crystal & functional & remark & result \\
\hline
gas-phase ion-pair formation e⁻ + RuMe3 → RuMe2⁺ + CH3⁻ + e⁻ & CCSD(T)//ωB97X-D3(BJ) & not checked against measurements & thermochemical threshold energy at 0 K 9.75 eV \\
MoBr3 adsorbed on Mo(321) & rev-vdW-DF2 & this method missed its lab check; some starts fell apart, so it may be short-lived & adsorption energy (negative if bound) -6.02 eV; formation energy (against Mo(s), HBr(g) and H2(g)) -5.14 eV \\